{"formula": "ordered Si0.5Ge0.5", "sg": "R-3m", "case": "(10-10) biaxial strain, ε_∥ = +3%, ε_⊥ = 0", "xc": "GFN1-xTB (tight binding)", "lowest optical phonon at the zone centre (negative if imaginary) [cm⁻¹]": 77.26}
{"formula": "MgGeN2", "sg": "P3m1", "case": "(0001)-plane biaxial strain: -0.75%", "xc": "MACE-MPA-0+D3(BJ) (machine-learned potential)", "lowest optical phonon at the zone centre (negative if imaginary) [cm⁻¹]": 139.3}
{"formula": "Ga2TeSe", "sg": "R3m", "case": "-1.5% biaxial strain in the (0001) plane", "xc": "MACE-MPA-0+D3(BJ) (machine-learned potential)", "lowest optical phonon at the zone centre (negative if imaginary) [cm⁻¹]": 51.82}
{"formula": "1T-SnSe2", "xc": "PET-MAD-S 1.6+D3(BJ) (machine-learned potential)", "lowest optical phonon at the zone centre (negative if imaginary) [cm⁻¹]": 116.1}
{"formula": "Sc2InAl2N5", "sg": "R-3m", "case": "-1% uniaxial strain along [0001]", "xc": "MACE-MPA-0 (machine-learned potential)", "lowest optical phonon at the zone centre (negative if imaginary) [cm⁻¹]": 100.5}
{"formula": "ordered W0.5Mo0.5S2", "case": "two-dimensional crystal, -2% equibiaxial in-plane strain", "xc": "GFN1-xTB (tight binding)", "lowest optical phonon at the zone centre (negative if imaginary) [cm⁻¹]": 122.6}
{"formula": "CuAu-I ordered In0.5Ga0.5As", "sg": "P-4m2", "xc": "rSCAN", "lowest optical phonon at the zone centre (negative if imaginary) [cm⁻¹]": 48.94}
{"formula": "WSSe", "case": "sheet", "xc": "RPBE", "lowest optical phonon at the zone centre (negative if imaginary) [cm⁻¹]": 185.0}
{"formula": "MgHgZnTe3", "sg": "Imm2", "xc": "PET-OMAD-S (machine-learned potential)", "lowest optical phonon at the zone centre (negative if imaginary) [cm⁻¹]": 22.59}
{"formula": "LiScF4", "sg": "R-3m", "xc": "SevenNet-0 (machine-learned potential)", "lowest optical phonon at the zone centre (negative if imaginary) [cm⁻¹]": -160.2}
{"formula": "NiAg3", "sg": "I4/mmm", "xc": "DFT-PBE", "lowest optical phonon at the zone centre (negative if imaginary) [cm⁻¹]": 108.4}
{"formula": "ordered Hf0.5Ti0.5Te2", "sg": "P-3m1", "xc": "PBE+D3(BJ)", "lowest optical phonon at the zone centre (negative if imaginary) [cm⁻¹]": 30.87}
{"formula": "AuHO2", "case": "two-dimensional crystal", "xc": "PET-OMAD-S (machine-learned potential)", "lowest optical phonon at the zone centre (negative if imaginary) [cm⁻¹]": 198.5}
{"formula": "NaTlGeF6", "sg": "F-43m", "xc": "PET-MAD-S 1.6 (machine-learned potential)", "lowest optical phonon at the zone centre (negative if imaginary) [cm⁻¹]": 73.90}
{"formula": "ordered HgS0.6Se0.4", "sg": "Cm", "xc": "PET-OMat-S (machine-learned potential)", "lowest optical phonon at the zone centre (negative if imaginary) [cm⁻¹]": 23.37}
{"formula": "AgIn4", "sg": "I4/mmm", "xc": "DFT-PBE", "lowest optical phonon at the zone centre (negative if imaginary) [cm⁻¹]": 13.15}
{"formula": "YPO4", "sg": "I41/amd", "case": "using the YAsO4 cell parameters", "xc": "DFT-PBE", "lowest optical phonon at the zone centre (negative if imaginary) [cm⁻¹]": 129.2, "mean electronic relative permittivity": 3.288, "long-wavelength refractive index (mean over directions)": 1.813, "birefringence (extraordinary less ordinary index)": 0.136, "expt.": "unstrained YPO4 (I41/amd): refractive index 1.72; unstrained YPO4 (xenotime, I41/amd): size of the birefringence 0.096"}
{"formula": "ordered AlP0.25As0.5Sb0.25", "sg": "R3m", "case": "-0.5% strain applied along the [0001] axis", "xc": "GFN1-xTB (tight binding)", "lowest optical phonon at the zone centre (negative if imaginary) [cm⁻¹]": -26.03}
{"formula": "Ag8SeS3", "sg": "Pm-3m", "xc": "PET-OMat-S (machine-learned potential)", "lowest optical phonon at the zone centre (negative if imaginary) [cm⁻¹]": -46.73}
{"formula": "cubic Cs3Sb", "sg": "Fm-3m", "case": "+2.4% biaxial strain in the (110) plane, other dimensions held", "xc": "DFT-PBE", "lowest optical phonon at the zone centre (negative if imaginary) [cm⁻¹]": 24.87}
{"formula": "ordered Zr0.5Ti0.5Se2", "case": "two-dimensional crystal, +1.6% equibiaxial in-plane strain", "xc": "GFN1-xTB (tight binding)", "lowest optical phonon at the zone centre (negative if imaginary) [cm⁻¹]": -38.67}
{"formula": "BiSb", "sg": "R3m", "case": "(11-20)-plane biaxial strain: +3%", "xc": "DFT-PBEsol", "lowest optical phonon at the zone centre (negative if imaginary) [cm⁻¹]": 85.30}
{"formula": "VN", "sg": "P-6m2", "case": "on the lattice of WN", "xc": "DFT-PBEsol", "lowest optical phonon at the zone centre (negative if imaginary) [cm⁻¹]": 199.4}
{"formula": "ScHf2NbO8", "sg": "Cmm2", "xc": "MACE-MPA-0 (machine-learned potential)", "lowest optical phonon at the zone centre (negative if imaginary) [cm⁻¹]": 61.16}